r2SCAN predicts that hexagonal BaPt (P6_3/mmc) has an enthalpy of formation of -0.9 eV/atom. PBEsol predicts that tetragonal Mg2TiNi2 (I4mm) has an enthalpy of formation of -0.3 eV/atom. PBEsol predicts that Si: the Si(001) surface with 2 As, 1 P and 1 H added, structure 05d1f7 has an energy change from the start of 0.43 eV. r2SCAN predicts that trigonal LuCuS2 (P3m1) has a total magnetic moment per atom of 0.0 μB/atom.